DFT results

Within r²SCAN+rVV10, a gain peak (mostly the rock of CH3 bonded to N; the higher in wavenumber of 2 such) in the infrared difference spectrum (after less before, reacting groups only, field normal to the surface, 20 cm-1 line width) of the step SiMe3(NMe2) → SiMe3* + NMe2* on bare Si(100), with buckled dimers (p(2×2)) (1.2 nm² cell) (remark: the product may have lower forms) is found to have a harmonic wavenumber of 1293 cm-1.